Simulation summary

1. Cu2GeHgSSe3(0 1 0) surface (Cm, #8), 16.1 Å film: HSE12s E_vac − E_VBM 6.2 eV
2. Na3TeH (Pm-3m), neutral H vacancy, 40-atom cell: r2SCAN meta-GGA average outward displacement of the defect's nearest neighbors 0.043 Å, largest displacement of a host atom 0.043 Å
3. AgAu3 (Cmmm, #65), neutral Ag vacancy (V_{Ag}), 32-atom cell, Au-rich: r2SCAN meta-GGA energy of formation 0.4 eV
4. AsP3, Se substituting for As in a sheet, 1 in 12: HSE06 hybrid DFT substitutional energy 0.9 eV